Relaxed structures from a DFT study of atomic H adsorbed on Ir(211) precovered with 1.6 (MeCp) per nm²

They can include metastable forms and reference structures, such as a clean host or a free molecule. Learned potentials proposed many of the starting structures, and made any amorphous part.

A slab (C18H22Ir120), relaxed in rev-vdW-DF2 with the first 60 atoms held:
160
Lattice="13.643 0 0 -2.7286 13.3674 0 0 0 25" pbc="T T F"
Ir 6.822 0 6
Ir -0.273 1.337 6
Ir 6.276 2.674 6
Ir -0.819 4.01 6
Ir 5.73 5.347 6
Ir -1.364 6.684 6
Ir 5.184 8.02 6
Ir -1.91 9.357 6
Ir 4.639 10.694 6
Ir -2.456 12.031 6
Ir 2.183 0.446 6.788
Ir 8.732 1.782 6.788
Ir 1.637 3.119 6.788
Ir 8.186 4.456 6.788
Ir 1.091 5.792 6.788
Ir 7.64 7.129 6.788
Ir 0.546 8.466 6.788
Ir 7.094 9.803 6.788
Ir 0 11.139 6.788
Ir 6.549 12.476 6.788
Ir 11.187 0.891 7.575
Ir 4.093 2.228 7.575
Ir 10.642 3.565 7.575
Ir 3.547 4.901 7.575
Ir 10.096 6.238 7.575
Ir 3.002 7.575 7.575
Ir 9.55 8.912 7.575
Ir 2.456 10.248 7.575
Ir 9.004 11.585 7.575
Ir 1.91 12.922 7.575
Ir 0 0 8.363
Ir 6.549 1.337 8.363
Ir -0.546 2.674 8.363
Ir 6.003 4.01 8.363
Ir -1.091 5.347 8.363
Ir 5.457 6.684 8.363
Ir -1.637 8.02 8.363
Ir 4.912 9.357 8.363
Ir -2.183 10.694 8.363
Ir 4.366 12.031 8.363
Ir 9.004 0.446 9.151
Ir 1.91 1.782 9.151
Ir 8.459 3.119 9.151
Ir 1.364 4.456 9.151
Ir 7.913 5.792 9.151
Ir 0.819 7.129 9.151
Ir 7.367 8.466 9.151
Ir 0.273 9.803 9.151
Ir 6.822 11.139 9.151
Ir -0.273 12.476 9.151
Ir 4.366 0.891 9.938
Ir 10.914 2.228 9.938
Ir 3.82 3.565 9.938
Ir 10.369 4.901 9.938
Ir 3.274 6.238 9.938
Ir 9.823 7.575 9.938
Ir 2.729 8.912 9.938
Ir 9.277 10.248 9.938
Ir 2.183 11.585 9.938
Ir 8.732 12.922 9.938
Ir 13.346 1.321 10.724
Ir 6.251 2.668 10.72
Ir 12.795 4.005 10.719
Ir 5.705 5.34 10.713
Ir 12.249 6.685 10.712
Ir 5.158 8.023 10.719
Ir 11.709 9.358 10.725
Ir 4.619 10.69 10.725
Ir 11.166 12.028 10.729
Ir 4.069 13.359 10.731
Ir 2.166 0.428 11.477
Ir 8.716 1.768 11.454
Ir 1.605 3.106 11.458
Ir 8.156 4.443 11.451
Ir 1.058 5.786 11.455
Ir 7.609 7.129 11.454
Ir 0.514 8.471 11.457
Ir 7.066 9.81 11.477
Ir -0.02 11.145 11.479
Ir 6.534 12.465 11.479
Ir 11.194 0.889 12.33
Ir 4.104 2.209 12.282
Ir 10.643 3.559 12.295
Ir 3.553 4.903 12.252
Ir 10.095 6.221 12.274
Ir 3.004 7.585 12.256
Ir 9.559 8.925 12.274
Ir 2.469 10.268 12.298
Ir 9.005 11.59 12.286
Ir 1.914 12.921 12.289
Ir 0.009 0 13.134
Ir 6.551 1.335 13.136
Ir 13.091 2.668 13.096
Ir 5.991 4.007 13.143
Ir 12.545 5.354 13.094
Ir 5.454 6.674 13.123
Ir 11.998 8.017 13.144
Ir 4.911 9.364 13.13
Ir -2.183 10.7 13.125
Ir 4.372 12.038 13.136
Ir 8.972 0.467 13.768
Ir 1.876 1.816 13.763
Ir 8.399 3.117 13.753
Ir 1.326 4.457 13.787
Ir 7.882 5.785 13.77
Ir 0.786 7.117 13.775
Ir 7.336 8.421 13.756
Ir 0.246 9.76 13.767
Ir 6.766 11.12 13.912
Ir -0.328 12.467 13.913
Ir 3.713 3.592 14.495
Ir 3.179 6.208 14.516
Ir 9.722 7.541 14.485
Ir 2.632 8.854 14.521
Ir 9.198 10.176 14.548
Ir 4.276 0.92 14.556
Ir 10.843 2.239 14.595
Ir 10.298 4.923 14.587
Ir 2.103 11.536 14.566
Ir 8.656 12.905 14.567
H 3.399 7.647 15.6
H 0.351 4.267 15.795
C 6.984 11.128 16.092
C -0.126 12.522 16.09
C 3.216 0.494 16.378
C 8.058 10.121 16.373
C 0.976 11.547 16.396
C 7.637 12.445 16.393
H 5.983 10.933 16.494
H -1.126 12.322 16.493
C 4.621 0.333 16.647
C 10.061 2.747 16.559
C 9.769 4.211 16.56
C 9.042 12.236 16.643
H 2.617 1.336 16.729
C 11.5 2.599 16.656
C 12.091 3.915 16.695
C 11.041 4.899 16.659
H 7.82 9.11 16.708
C 9.31 10.779 16.661
C 2.204 12.255 16.675
C -0.12 4.198 16.824
H 0.766 10.542 16.769
H 7.063 13.286 16.786
H 9.336 2.025 16.935
H 8.822 4.613 16.92
H 12.03 1.72 17.02
H 11.19 5.926 16.992
H 11.423 10.53 17.051
H 4.303 12.238 17.125
H 5.249 1.066 17.158
H 9.699 12.933 17.168
H 0.424 3.392 17.337
H 0.081 5.169 17.297
H 10.442 9.083 17.349
H 3.506 10.651 17.305
C 10.452 10.18 17.431
C 3.379 11.733 17.447
H 10.382 10.455 18.499
H 3.245 11.936 18.525

A slab (C18H22Ir120), relaxed in rev-vdW-DF2 with the first 60 atoms held:
160
Lattice="13.643 0 0 -2.7286 13.3674 0 0 0 25" pbc="T T F"
Ir 6.822 0 6
Ir -0.273 1.337 6
Ir 6.276 2.674 6
Ir -0.819 4.01 6
Ir 5.73 5.347 6
Ir -1.364 6.684 6
Ir 5.184 8.02 6
Ir -1.91 9.357 6
Ir 4.639 10.694 6
Ir -2.456 12.031 6
Ir 2.183 0.446 6.788
Ir 8.732 1.782 6.788
Ir 1.637 3.119 6.788
Ir 8.186 4.456 6.788
Ir 1.091 5.792 6.788
Ir 7.64 7.129 6.788
Ir 0.546 8.466 6.788
Ir 7.094 9.803 6.788
Ir 0 11.139 6.788
Ir 6.549 12.476 6.788
Ir 11.187 0.891 7.575
Ir 4.093 2.228 7.575
Ir 10.642 3.565 7.575
Ir 3.547 4.901 7.575
Ir 10.096 6.238 7.575
Ir 3.002 7.575 7.575
Ir 9.55 8.912 7.575
Ir 2.456 10.248 7.575
Ir 9.004 11.585 7.575
Ir 1.91 12.922 7.575
Ir 0 0 8.363
Ir 6.549 1.337 8.363
Ir -0.546 2.674 8.363
Ir 6.003 4.01 8.363
Ir -1.091 5.347 8.363
Ir 5.457 6.684 8.363
Ir -1.637 8.02 8.363
Ir 4.912 9.357 8.363
Ir -2.183 10.694 8.363
Ir 4.366 12.031 8.363
Ir 9.004 0.446 9.151
Ir 1.91 1.782 9.151
Ir 8.459 3.119 9.151
Ir 1.364 4.456 9.151
Ir 7.913 5.792 9.151
Ir 0.819 7.129 9.151
Ir 7.367 8.466 9.151
Ir 0.273 9.803 9.151
Ir 6.822 11.139 9.151
Ir -0.273 12.476 9.151
Ir 4.366 0.891 9.938
Ir 10.914 2.228 9.938
Ir 3.82 3.565 9.938
Ir 10.369 4.901 9.938
Ir 3.274 6.238 9.938
Ir 9.823 7.575 9.938
Ir 2.729 8.912 9.938
Ir 9.277 10.248 9.938
Ir 2.183 11.585 9.938
Ir 8.732 12.922 9.938
Ir 13.343 1.339 10.722
Ir 6.252 2.674 10.726
Ir 12.803 4.009 10.724
Ir 5.708 5.343 10.729
Ir 12.252 6.673 10.734
Ir 5.16 8.009 10.724
Ir 11.706 9.352 10.718
Ir 4.612 10.689 10.712
Ir 11.157 12.02 10.716
Ir 4.068 13.364 10.715
Ir -0.037 11.131 11.45
Ir 6.521 12.474 11.449
Ir 2.151 0.449 11.461
Ir 8.708 1.789 11.456
Ir 1.613 3.126 11.481
Ir 8.167 4.46 11.478
Ir 1.072 5.775 11.478
Ir 7.621 7.11 11.475
Ir 0.519 8.451 11.451
Ir 7.064 9.789 11.452
Ir 11.191 0.895 12.275
Ir 4.108 2.243 12.291
Ir 10.651 3.565 12.325
Ir 3.549 4.899 12.29
Ir 10.095 6.228 12.288
Ir 3.018 7.554 12.288
Ir 9.56 8.892 12.279
Ir 2.459 10.246 12.255
Ir 8.994 11.613 12.291
Ir 1.912 12.93 12.253
Ir 6.552 1.336 13.134
Ir -0.545 2.682 13.11
Ir 6.005 4.015 13.129
Ir -1.086 5.351 13.136
Ir 5.458 6.678 13.13
Ir 11.999 8.023 13.13
Ir 4.894 9.351 13.129
Ir 11.454 10.688 13.145
Ir 4.364 12.022 13.13
Ir -2.724 13.361 13.094
Ir 8.953 0.421 13.746
Ir 1.893 1.743 13.763
Ir 8.43 3.085 13.767
Ir 0.782 7.162 13.758
Ir 7.317 8.49 13.753
Ir 0.235 9.803 13.774
Ir 6.791 11.128 13.765
Ir -0.302 12.458 13.775
Ir 1.311 4.445 13.921
Ir 7.849 5.789 13.915
Ir 4.276 0.829 14.517
Ir 2.619 8.938 14.496
Ir 9.172 10.222 14.486
Ir 2.086 11.548 14.517
Ir 10.865 2.171 14.566
Ir 3.751 3.511 14.558
Ir 10.283 4.872 14.561
Ir 3.173 6.265 14.575
Ir 9.718 7.602 14.572
Ir 8.689 12.866 14.631
H 2.304 12.988 15.601
C 1.543 4.483 16.104
C 8.053 5.847 16.093
H 0.096 0.379 16.204
C 12.659 0.491 16.28
C 11.971 1.806 16.361
C 2.641 3.5 16.392
C 9.132 4.848 16.375
C 2.145 5.829 16.427
C 8.677 7.181 16.421
H 0.546 4.277 16.518
H 7.05 5.648 16.496
H 0.362 7.054 16.543
H 6.913 8.434 16.543
C 10.57 1.513 16.598
C 3.868 4.213 16.647
H 5.577 13.108 16.591
C 10.441 0.028 16.681
H 12.495 2.702 16.698
H 8.888 3.842 16.714
C 10.37 5.533 16.653
C 3.562 5.654 16.654
C 10.089 6.98 16.658
C 9.034 12.831 16.741
H 2.433 2.492 16.755
H 6.497 11.636 16.973
H 4.742 3.791 17.143
C 1.303 6.882 17.094
C 7.852 8.246 17.09
H 9.309 11.856 17.143
C 6.456 12.723 17.132
H 9.888 2.146 17.169
H 11.227 5.102 17.174
H 4.189 6.383 17.172
H 10.732 7.698 17.172
H 1.83 7.845 17.166
H 8.4 9.2 17.156
H 1.044 6.547 18.116
H 7.594 7.92 18.115
H 6.301 12.916 18.209

A slab (C18H22Ir120), relaxed in rev-vdW-DF2 with the first 60 atoms held:
160
Lattice="13.643 0 0 -2.7286 13.3674 0 0 0 25" pbc="T T F"
Ir 6.822 0 6
Ir -0.273 1.337 6
Ir 6.276 2.674 6
Ir -0.819 4.01 6
Ir 5.73 5.347 6
Ir -1.364 6.684 6
Ir 5.184 8.02 6
Ir -1.91 9.357 6
Ir 4.639 10.694 6
Ir -2.456 12.031 6
Ir 2.183 0.446 6.788
Ir 8.732 1.782 6.788
Ir 1.637 3.119 6.788
Ir 8.186 4.456 6.788
Ir 1.091 5.792 6.788
Ir 7.64 7.129 6.788
Ir 0.546 8.466 6.788
Ir 7.094 9.803 6.788
Ir 0 11.139 6.788
Ir 6.549 12.476 6.788
Ir 11.187 0.891 7.575
Ir 4.093 2.228 7.575
Ir 10.642 3.565 7.575
Ir 3.547 4.901 7.575
Ir 10.096 6.238 7.575
Ir 3.002 7.575 7.575
Ir 9.55 8.912 7.575
Ir 2.456 10.248 7.575
Ir 9.004 11.585 7.575
Ir 1.91 12.922 7.575
Ir 0 0 8.363
Ir 6.549 1.337 8.363
Ir -0.546 2.674 8.363
Ir 6.003 4.01 8.363
Ir -1.091 5.347 8.363
Ir 5.457 6.684 8.363
Ir -1.637 8.02 8.363
Ir 4.912 9.357 8.363
Ir -2.183 10.694 8.363
Ir 4.366 12.031 8.363
Ir 9.004 0.446 9.151
Ir 1.91 1.782 9.151
Ir 8.459 3.119 9.151
Ir 1.364 4.456 9.151
Ir 7.913 5.792 9.151
Ir 0.819 7.129 9.151
Ir 7.367 8.466 9.151
Ir 0.273 9.803 9.151
Ir 6.822 11.139 9.151
Ir -0.273 12.476 9.151
Ir 4.366 0.891 9.938
Ir 10.914 2.228 9.938
Ir 3.82 3.565 9.938
Ir 10.369 4.901 9.938
Ir 3.274 6.238 9.938
Ir 9.823 7.575 9.938
Ir 2.729 8.912 9.938
Ir 9.277 10.248 9.938
Ir 2.183 11.585 9.938
Ir 8.732 12.922 9.938
Ir 13.348 1.339 10.72
Ir 6.248 2.675 10.728
Ir 12.803 3.999 10.726
Ir 5.71 5.342 10.723
Ir 12.249 6.68 10.724
Ir 5.162 8.012 10.72
Ir 11.705 9.345 10.717
Ir 4.613 10.692 10.714
Ir 11.159 12.03 10.729
Ir 4.067 13.361 10.717
Ir 0.52 8.459 11.448
Ir 6.521 12.468 11.449
Ir 2.153 0.453 11.489
Ir 8.708 1.783 11.45
Ir 1.614 3.103 11.485
Ir 8.165 4.461 11.475
Ir 1.067 5.779 11.454
Ir 7.617 7.114 11.479
Ir 7.071 9.791 11.454
Ir -0.037 11.14 11.462
Ir 11.192 0.873 12.28
Ir 4.093 2.234 12.285
Ir 10.651 3.579 12.277
Ir 3.562 4.894 12.291
Ir 10.093 6.244 12.282
Ir 3.008 7.568 12.257
Ir 9.553 8.914 12.322
Ir 2.457 10.25 12.255
Ir 9.009 11.583 12.298
Ir 1.91 12.948 12.277
Ir 13.64 0.008 13.107
Ir 6.552 1.333 13.123
Ir 13.094 2.671 13.148
Ir 6.009 4.01 13.128
Ir -1.093 5.354 13.128
Ir 5.46 6.678 13.129
Ir -1.632 8.021 13.137
Ir 4.902 9.358 13.128
Ir 11.454 10.676 13.103
Ir 4.349 12.037 13.146
Ir 6.752 11.137 13.745
Ir 8.971 0.441 13.77
Ir 8.431 3.078 13.757
Ir 1.323 4.486 13.766
Ir 0.783 7.132 13.776
Ir 7.324 8.483 13.758
Ir 0.244 9.788 13.778
Ir -0.295 12.436 13.778
Ir 1.865 1.763 13.936
Ir 7.857 5.768 13.914
Ir 4.316 0.843 14.546
Ir 10.813 2.194 14.494
Ir 3.737 3.596 14.548
Ir 10.292 4.834 14.545
Ir 3.166 6.26 14.521
Ir 2.627 8.91 14.519
Ir 2.093 11.522 14.495
Ir 9.74 7.56 14.555
Ir 9.171 10.244 14.599
Ir 8.653 12.938 14.588
H 3.389 7.667 15.603
H -1.404 12.228 15.884
C 2.156 1.809 16.129
C 8.085 5.783 16.099
C 3.306 0.881 16.419
C 2.725 3.171 16.393
C 9.174 4.79 16.383
C 8.725 7.11 16.386
H 7.083 5.591 16.505
C 8.237 10.751 16.526
C 8.048 12.231 16.535
H 1.17 1.575 16.552
C 4.514 1.64 16.641
C 4.144 3.07 16.626
C 10.134 6.919 16.628
H 8.953 3.78 16.731
H 2.102 3.996 16.742
C 10.422 5.469 16.652
C 9.649 10.495 16.706
C 10.335 11.757 16.718
C 9.364 12.825 16.659
H 8.14 7.946 16.772
H 7.439 10.07 16.822
H 0.435 13.251 16.834
H 6.654 1.611 16.88
C -1.856 11.923 16.868
H 7.125 12.692 16.887
H 12.307 0.465 17.016
H 12.542 5.341 17.013
H 4.752 3.828 17.123
H 10.796 7.624 17.137
H 10.097 9.586 17.102
H 5.859 0.064 17.245
H -1.355 10.991 17.163
C 5.757 1.155 17.327
H 11.659 3.82 17.281
C 11.602 4.912 17.394
H -1.621 12.727 17.582
H 5.732 1.431 18.397
H 11.527 5.154 18.47
